Computed values

crystal & symmetry & case & measured & functional & electron affinity [eV] \\
\hline
Sb4Te3Se3 & Cm & (010) surface, 6.2 Å film & - & PBE & 4.0 \\
MgCdZnO$_{3}$ (11-20) & P3m1 & 5.0-Å-thick slab & - & vdW-DF-C09 & 3.9 \\
α-Ga2O3 & R-3c & (0001) surface, 6.7 Å film & Ga2O3 (C2/m): electron affinity = 4 eV (approximate) & PBE0@PBE & 3.2 \\
InGaSe$_{2}$ & - & isolated sheet & - & PBE0@PBE & 3.8 \\
GeC & P-6m2 & isolated sheet, 1-layer-thick film & - & rev-vdW-DF2 & 3.0 \\
KLaTiO4 & P4/nmm & (100) surface, 7.6 Å film & - & PBEsol & 1.7 \\
Rb$_{2}$CO$_{3}$ (10-11) & P6$_{3}$/mcm & 4.1-Å-thick slab & - & revPBE & 0.8 \\
cubic Na$_{3}$SbS$_{4}$ (001) & - & 7.1-Å-thick slab & - & r²SCAN & 4.0 \\